Computed values

When the initial uptake of Si2H6 with no inhibitor on Si0.5Ge0.5(100)-(2×1), with one Cl on each dimer atom versus amorphous SiO2 with 4.1 OH per nm² (P_prec = 10 Pa) is calculated with transition-state theory on r²SCAN+rVV10 (no better than guessing on published processes) (remark: this method missed its lab check on sticking probabilities; first steps on ideal surfaces, not a film's selectivity; one patch of a glass that a learned potential made; the limits are for a further step that takes 1 s or no time; the slab has a lower form; this approach missed its lab check on selectivity; uptake on Cl-terminated SiGe may be too low), the lower limit of log10 of the uptake rate on Cl-terminated SiGe over that on SiO2 (400 °C) is -3.6, the lower limit of log10 of the uptake rate on Cl-terminated SiGe over that on SiO2 (500 °C) is -3.0, the lower limit of log10 of the uptake rate on Cl-terminated SiGe over that on SiO2 (600 °C) is -2.5, the upper limit of log10 of the uptake rate on Cl-terminated SiGe over that on SiO2 (400 °C) is -1.1, the upper limit of log10 of the uptake rate on Cl-terminated SiGe over that on SiO2 (500 °C) is -0.8 and the upper limit of log10 of the uptake rate on Cl-terminated SiGe over that on SiO2 (600 °C) is -0.6.